Simulation summary

According to DFT (r2SCAN), Ag5Y3 (P-62m, no. 189) has a spin polarisation of the current, negative for the minority spin of 0.0 %. According to r2SCAN+rVV10, TlZr5Sb2 (I4/mcm, no. 140) has a spin polarisation of the current, negative for the minority spin of 0.0 %, a root-mean-square Fermi velocity of 3.20 10⁵ m/s, a lowest plasma frequency of any direction of 1.69 eV, a resistivity times mean free path of 25.6 10⁻¹⁶ Ω m², a resistivity times mean free path, along the best axis of 13.1 10⁻¹⁶ Ω m² and a resistivity times mean free path, along the worst axis of 49.0 10⁻¹⁶ Ω m². According to DFT (r2SCAN), Mg2Ga5 (I4/mmm) has a spin polarisation of the current, negative for the minority spin of 0.0 %, a lowest plasma frequency of any direction of 3.77 eV, a highest plasma frequency of any direction of 5.36 eV, a resistivity times mean free path of 20.1 10⁻¹⁶ Ω m², a resistivity times mean free path, along the best axis of 17.1 10⁻¹⁶ Ω m² and a resistivity times mean free path, along the worst axis of 30.4 10⁻¹⁶ Ω m². At the r2SCAN+rVV10 level, AlNiZr (P-62m, no. 189) shows a spin polarisation of the current, negative for the minority spin of 0.0 %, a root-mean-square Fermi velocity of 3.96 10⁵ m/s, a lowest plasma frequency of any direction of 1.13 eV, a resistivity times mean free path of 24.6 10⁻¹⁶ Ω m², a resistivity times mean free path, along the best axis of 9.4 10⁻¹⁶ Ω m² and a resistivity times mean free path, along the worst axis of 130.6 10⁻¹⁶ Ω m². According to r2SCAN+rVV10, Y2GeN2 (P4/nmm) has a spin polarisation of the current, negative for the minority spin of 0.0 %, a Fermi velocity of 9.88 10⁵ m/s, a lowest plasma frequency of any direction of 3.26 eV, a resistivity times mean free path of 15.0 10⁻¹⁶ Ω m², a resistivity times mean free path, along the best axis of 11.6 10⁻¹⁶ Ω m² and a resistivity times mean free path, along the worst axis of 36.7 10⁻¹⁶ Ω m². At the r2SCAN+rVV10 level, LaLiI2 (P-3m1, no. 164) shows a spin polarisation of the current, negative for the minority spin of 0.0 %. According to DFT (r2SCAN), antiperovskite Ca3GeN has a spin polarisation of the current, negative for the minority spin of -30 %, a lowest plasma frequency of any direction of 2.92 eV, a highest plasma frequency of any direction of 2.92 eV, a resistivity times mean free path of 22.0 10⁻¹⁶ Ω m², a resistivity times mean free path, along the best axis of 22.0 10⁻¹⁶ Ω m² and a resistivity times mean free path, along the worst axis of 22.0 10⁻¹⁶ Ω m². At the r2SCAN+rVV10 level, Ni3KCsAs3 (Amm2, no. 38) shows a spin polarisation of the current, negative for the minority spin of 0.0 %, a root-mean-square Fermi velocity of 3.35 10⁵ m/s, a lowest plasma frequency of any direction of 0.70 eV, a resistivity times mean free path of 23.7 10⁻¹⁶ Ω m², a resistivity times mean free path, along the best axis of 8.9 10⁻¹⁶ Ω m² and a resistivity times mean free path, along the worst axis of 188.3 10⁻¹⁶ Ω m². According to r2SCAN+rVV10, ThAs2 (I4/mmm) has a spin polarisation of the current, negative for the minority spin of 0.0 %. At the r2SCAN+rVV10 level, 1T'-molybdenum ditelluride shows a spin polarisation of the current, negative for the minority spin of 0.0 %, a root-mean-square Fermi velocity of 2.11 10⁵ m/s, a lowest plasma frequency of any direction of 0.75 eV, a resistivity times mean free path of 119.3 10⁻¹⁶ Ω m², a resistivity times mean free path, along the best axis of 103.0 10⁻¹⁶ Ω m² and a resistivity times mean free path, along the worst axis of 172.0 10⁻¹⁶ Ω m². According to DFT (r2SCAN), Mo2ZrC (I4/mmm, no. 139) has a spin polarisation of the current, negative for the minority spin of 0.0 %, a lowest plasma frequency of any direction of 3.98 eV, a highest plasma frequency of any direction of 4.12 eV, a resistivity times mean free path of 19.8 10⁻¹⁶ Ω m², a resistivity times mean free path, along the best axis of 19.8 10⁻¹⁶ Ω m² and a resistivity times mean free path, along the worst axis of 19.8 10⁻¹⁶ Ω m². At the r2SCAN+rVV10 level, Pb4Ta5Te2Se8 (R3m) shows a spin polarisation of the current, negative for the minority spin of 0.0 %, a root-mean-square Fermi velocity of 4.75 10⁵ m/s, a lowest plasma frequency of any direction of 1.15 eV, a resistivity times mean free path of 22.0 10⁻¹⁶ Ω m², a resistivity times mean free path, along the best axis of 15.5 10⁻¹⁶ Ω m² and a resistivity times mean free path, along the worst axis of 134.1 10⁻¹⁶ Ω m². At the DFT (r2SCAN) level, marcasite-type copper diselenide shows a spin polarisation of the current, negative for the minority spin of 0.0 %. At the DFT (r2SCAN) level, Al2NbTi (P4/mmm, no. 123) shows a spin polarisation of the current, negative for the minority spin of 0.0 %, a lowest plasma frequency of any direction of 5.10 eV, a highest plasma frequency of any direction of 5.56 eV, a resistivity times mean free path of 10.5 10⁻¹⁶ Ω m², a resistivity times mean free path, along the best axis of 9.3 10⁻¹⁶ Ω m² and a resistivity times mean free path, along the worst axis of 11.2 10⁻¹⁶ Ω m². At the DFT (r2SCAN) level, Ca3Sr2Ge3 (I4cm, no. 108) shows a spin polarisation of the current, negative for the minority spin of 0.0 %, a lowest plasma frequency of any direction of 0.45 eV, a highest plasma frequency of any direction of 0.48 eV, a resistivity times mean free path of 521.6 10⁻¹⁶ Ω m², a resistivity times mean free path, along the best axis of 495.7 10⁻¹⁶ Ω m² and a resistivity times mean free path, along the worst axis of 535.5 10⁻¹⁶ Ω m². According to r2SCAN+rVV10, Ba2Pd2I (P63/mmc) has a spin polarisation of the current, negative for the minority spin of 0.0 %, a root-mean-square Fermi velocity of 5.09 10⁵ m/s, a lowest plasma frequency of any direction of 1.23 eV, a resistivity times mean free path of 35.9 10⁻¹⁶ Ω m², a resistivity times mean free path, along the best axis of 25.7 10⁻¹⁶ Ω m² and a resistivity times mean free path, along the worst axis of 174.3 10⁻¹⁶ Ω m². At the r2SCAN+rVV10 level, La2Os2I (P63/mmc) shows a spin polarisation of the current, negative for the minority spin of -5 %, a root-mean-square Fermi velocity of 2.07 10⁵ m/s, a lowest plasma frequency of any direction of 1.32 eV, a resistivity times mean free path of 22.9 10⁻¹⁶ Ω m², a resistivity times mean free path, along the best axis of 18.1 10⁻¹⁶ Ω m² and a resistivity times mean free path, along the worst axis of 48.9 10⁻¹⁶ Ω m². At the DFT (r2SCAN) level, Y3Ge5 (Fdd2) shows a spin polarisation of the current, negative for the minority spin of 0.0 %, a lowest plasma frequency of any direction of 1.74 eV, a highest plasma frequency of any direction of 3.54 eV, a resistivity times mean free path of 31.8 10⁻¹⁶ Ω m², a resistivity times mean free path, along the best axis of 19.6 10⁻¹⁶ Ω m² and a resistivity times mean free path, along the worst axis of 60.2 10⁻¹⁶ Ω m². According to DFT (r2SCAN), SnHgNi3S2 (R-3m, no. 166) has a spin polarisation of the current, negative for the minority spin of 0.0 %. According to DFT (r2SCAN), PtV7 (Pm-3, no. 200) has a spin polarisation of the current, negative for the minority spin of 0.0 %. At the DFT (r2SCAN) level, GaHgCa2 (Fm-3m, no. 225) shows a spin polarisation of the current, negative for the minority spin of 0.0 %. According to r2SCAN+rVV10, Zn11Y3 (Immm, no. 71) has a spin polarisation of the current, negative for the minority spin of 0.0 %, a root-mean-square Fermi velocity of 5.33 10⁵ m/s, a lowest plasma frequency of any direction of 3.49 eV, a resistivity times mean free path of 16.3 10⁻¹⁶ Ω m², a resistivity times mean free path, along the best axis of 11.6 10⁻¹⁶ Ω m² and a resistivity times mean free path, along the worst axis of 22.2 10⁻¹⁶ Ω m². According to DFT (r2SCAN), Nb5SnSe8 (C2/m, no. 12) has a spin polarisation of the current, negative for the minority spin of 0.0 %, a lowest plasma frequency of any direction of 0.86 eV, a highest plasma frequency of any direction of 2.53 eV, a resistivity times mean free path of 47.9 10⁻¹⁶ Ω m², a resistivity times mean free path, along the best axis of 25.1 10⁻¹⁶ Ω m² and a resistivity times mean free path, along the worst axis of 155.1 10⁻¹⁶ Ω m². At the DFT (r2SCAN) level, TaHfB4 (P6/mmm, no. 191) shows a spin polarisation of the current, negative for the minority spin of 0.0 %, a lowest plasma frequency of any direction of 7.07 eV, a highest plasma frequency of any direction of 7.66 eV, a resistivity times mean free path of 9.0 10⁻¹⁶ Ω m², a resistivity times mean free path, along the best axis of 8.6 10⁻¹⁶ Ω m² and a resistivity times mean free path, along the worst axis of 9.9 10⁻¹⁶ Ω m². At the DFT (r2SCAN) level, Ni3Ta (Pmmn, no. 59) shows a spin polarisation of the current, negative for the minority spin of 0.0 %, a lowest plasma frequency of any direction of 2.74 eV, a highest plasma frequency of any direction of 4.00 eV, a resistivity times mean free path of 13.8 10⁻¹⁶ Ω m², a resistivity times mean free path, along the best axis of 10.3 10⁻¹⁶ Ω m² and a resistivity times mean free path, along the worst axis of 24.8 10⁻¹⁶ Ω m². At the DFT (PBEsol) level, PdZr2N (Cmcm, no. 63) shows a spin polarisation of the current, negative for the minority spin of 0.0 % and a ratio of the highest to the lowest plasma frequency of 1.36. According to DFT (r2SCAN), ThIn (Cmcm) has a spin polarisation of the current, negative for the minority spin of 8 %, a lowest plasma frequency of any direction of 2.41 eV, a highest plasma frequency of any direction of 4.23 eV, a resistivity times mean free path of 19.7 10⁻¹⁶ Ω m², a resistivity times mean free path, along the best axis of 11.4 10⁻¹⁶ Ω m² and a resistivity times mean free path, along the worst axis of 34.1 10⁻¹⁶ Ω m². According to DFT (r2SCAN), CdCu2Y2 (Cmmm, no. 65) has a spin polarisation of the current, negative for the minority spin of 0.0 %. According to r2SCAN+rVV10, Ba3Si4 (Immm, no. 71) has a spin polarisation of the current, negative for the minority spin of 0.0 %, a root-mean-square Fermi velocity of 3.79 10⁵ m/s, a lowest plasma frequency of any direction of 1.73 eV, a resistivity times mean free path of 28.0 10⁻¹⁶ Ω m², a resistivity times mean free path, along the best axis of 15.3 10⁻¹⁶ Ω m² and a resistivity times mean free path, along the worst axis of 53.2 10⁻¹⁶ Ω m². At the DFT (r2SCAN) level, Ga8Tc3Y3 (Immm, no. 71) shows a spin polarisation of the current, negative for the minority spin of 0.0 %, a lowest plasma frequency of any direction of 2.36 eV, a highest plasma frequency of any direction of 3.20 eV, a resistivity times mean free path of 22.8 10⁻¹⁶ Ω m², a resistivity times mean free path, along the best axis of 19.3 10⁻¹⁶ Ω m² and a resistivity times mean free path, along the worst axis of 29.8 10⁻¹⁶ Ω m². At the DFT (r2SCAN) level, thorium monotelluride (ThTe) (P-6m2, no. 187) shows a spin polarisation of the current, negative for the minority spin of 0.0 %. At the r2SCAN+rVV10 level, Zn3La4Sb8 (P-42m, no. 111) shows a spin polarisation of the current, negative for the minority spin of 0.0 %, a root-mean-square Fermi velocity of 9.35 10⁵ m/s, a lowest plasma frequency of any direction of 1.52 eV, a resistivity times mean free path of 27.9 10⁻¹⁶ Ω m², a resistivity times mean free path, along the best axis of 19.9 10⁻¹⁶ Ω m² and a resistivity times mean free path, along the worst axis of 143.5 10⁻¹⁶ Ω m².